Calculations on the (11-20) surface of Zr4Sb2AsP (space group P-3m1) (7.7 Å film) with DFT-HSE06 yield a vacuum work function of 3.97 eV.
With DFT-r2SCAN, we obtain for a (110)-oriented slab of Mg4AgIn5 (around 9 Å in thickness) a vacuum work function of 4.03 eV.
Calculations on a (100)-oriented slab of MgMnGe (about 8 Å thick, with zinc in place of the outermost magnesium) with DFT (LDA) yield a vacuum work function of 4.30 eV.
With DFT-HSE06, we obtain for the (10-10) surface plane of ScAuIn (space group P63/mmc) (film thickness 12.4 Å) a vacuum work function of 2.97 eV.
With HISS, we obtain for a (010)-oriented slab of Sc2Ni2Zn (slab thickness of about 8 Å, surface indexed in the ordered cell) a vacuum work function of 3.34 eV.
With r²SCAN+rVV10, we obtain for the (10-11) surface plane of Pt2NiSi4 (space group R-3m) (film thickness 9.7 Å) a vacuum work function of 4.93 eV.
With rVV10, we obtain for a sheet of OsOCl2 (space group Immm) (1 layer) (remark: doubtful) a vacuum work function of 5.16 eV.
Calculations on the (010) surface plane of HfAu5 (space group Cmmm) (film thickness 18.1 Å) with DFT-PBEsol yield a vacuum work function of 5.08 eV.
With rMS-RPBEl, we obtain for the (110) surface plane of Y2PtIn (space group P4/mmm) (film thickness 12.5 Å) a vacuum work function of 3.23 eV.
Calculations on the (100) surface plane of SrMgZnGe2 (space group I-4m2) (film thickness 4.4 Å) with DFT-HSE06 yield a vacuum work function of 2.86 eV.
Calculations on the (100) surface of CaRhGa3 (space group I4mm) (8.4 Å film) with DFT-r2SCAN yield a vacuum work function of 3.63 eV.
With AM05, we obtain for the (10-11) surface plane of Ni2Se3 (space group R-3c) (film thickness 10.0 Å) a vacuum work function of 5.06 eV.